Computed values

## the reaction SiH3F* → SiH2F* + H* on Ni/Si-terminated NiSi(010) (axes b < a < c)
RPBE//rev-vdW-DF2 results
remark: not checked against measurements; a bond is so stretched that an adsorbate may be little more than its pieces
ΔE of reaction with adsorbates at infinite separation: -0.55 eV

## clean m-HfO$_{2}$(001), surface Hf atom (bonded to 6 O; 0.9 Å below the adsorbate-free surface's top heavy atom) beside intact adsorbed hexafluorobutadiene, coverage 0.95 per nm²
HSE06 ΔSCF on r2SCAN+rVV10 geometries results
remark: its lab check passed, but had no case like this; the surface is metastable, as it has a lower form; at best metastable, as a reacted form is lower; a bond of the surface opens; less sure for a transition metal in a compound
E$_{B}$(Hf 4f7/2) − E$_{B}$(substrate Hf 4f7/2): 0.04 eV

## reaction Ir(cod)(Cp)* → Ir(cyclo[CCH2CH2CHCHCH2CH2CH])(Cp)* + H* on Ir(211) precovered with 5.5 H per nm², 1.82 nm² cell, cod: 1,5-cyclooctadiene
harmonic transition-state theory on rev-vdW-DF2 results
remark: this method missed its lab check on clean surfaces' barriers; the barrier may be far too high, as the path may not begin at the reactant's lowest pose; may be too fast, as any rise to the separated fragments isn't counted
log10(s$_{r}$) at 300 °C, with s$_{r}$ the reactive sticking coefficient without blocking by the layer: 0.0

## α-cristobalite SiO2(101) with 4.9 single silanols per nm², reaction O-H* + GeH4 → O-GeH3* + H2 (first ligand exchange), 1.63 nm² cell
transition-state theory on HSE06-D3(BJ)//r2SCAN+rVV10 with a ωB97M-V cluster correction results
remark: r2SCAN+rVV10 missed its lab check on barriers
log10 of the reaction rate per free site (s⁻¹) from the gas phase at 1 Torr and 100 °C: -21.9
log10 of the reaction rate per free site (s⁻¹) from the gas phase at 1 Torr and 200 °C: -16.7
log10 of the reaction rate per free site (s⁻¹) from the gas phase at 1 Torr and 300 °C: -13.3
log10 of the reaction rate per free site (s⁻¹) from the gas phase at 1 Torr and 400 °C: -10.8
log10 of the first-order rate constant in s⁻¹ for barrier crossing from the adsorbed state at 100 °C: -15.6
log10 of the first-order rate constant in s⁻¹ for barrier crossing from the adsorbed state at 200 °C: -9.8